Simulation summary

Within r2SCAN meta-GGA, crystalline W₃TaN₄/HfSiO₄, with 2 O/nm² at the interface (remark: a learned potential made the glass) is found to have a vacuum WF of the gate electrode with the dielectric removed of 5.730 eV and an unrelaxed work of separation of 0.710 J/m².
Within r2SCAN meta-GGA, crystalline Mo₃TaN₄/HfSiO₄, with 7 O/nm² at the interface (remark: a learned potential made the glass) is found to have a vacuum WF of the gate electrode with the dielectric removed of 5.934 eV.
crystalline PdRu/ZrO₂ was studied in r2SCAN meta-GGA (remark: a learned potential made the glass), where its vacuum WF of the gate electrode with the dielectric removed equals 5.040 eV and its unrelaxed work of separation equals 1.453 J/m².
Within r2SCAN meta-GGA, AgZn/Al₂O₃ (remark: a learned potential made the glass) is found to have a vacuum WF of the gate electrode with the dielectric removed of 4.195 eV and an unrelaxed work of separation of 0.863 J/m².